Simulation summary

Calculations on Sn-site Sb (Sb_Sn) (site 2 of 2) in a sheet of ordered Sn₀.₇₅Si₀.₂₅S₂ (1 out of 6) with optB86b-vdW (remark: doubtful: it includes the strain energy of another functional's geometry) yield an energy of substitution of 0.96 eV. Calculations on the (010) surface of LaTaO4 in Cmc21 (14.7 Å film) with DFT (PBEsol) yield an electron affinity χ of 3.06 eV. With DFT (r2SCAN), we obtain for the (100) surface of In2O3 in C2/m (5.8 Å film) an IP of 6.49 eV. As measured, In2O3 (Ia-3) has an ionisation energy of 8.15 eV. Calculations on a neutral vacancy on the P sublattice (V_P) in ordered AlP₀.₅Sb₀.₅ in P4̄m2 (cell size N_atoms = 32) with revPBE+D3(BJ) (remark: doubtful) yield a cell spin magnetic moment of 0.235 Bohr magnetons and a maximum site-projected spin moment of 0.023 Bohr magnetons. Calculations on Sc₄YN₅ in C2/m with DFT (PBEsol) yield a V/N of 11.8 Å^3/atom. Calculations on InScO₃ in R3c with hybrid DFT (HSE06) yield a calculated largest eigenvalue gap in the neighborhood of the Fermi level of 4.184 eV and a calculated E_LUMO − E_HOMO of 4.184 eV. Calculations on ordered In₀.₅Ga₀.₅As in C2 with DFT (PBEsol) (remark: doubtful: it includes the strain energy of another functional's geometry) yield a formation energy per atom of -0.26 eV/atom. Calculations on Y-site Ba (Ba_Y) (site 2 of 2) in ordered YSc₁.₅Al₀.₅N₃ in P3m1 (25% Ba substitution) with DFT-LDA (remark: doubtful) yield a cell spin magnetic moment of 0.251 Bohr magnetons and a maximum site-projected spin moment of 0.116 Bohr magnetons.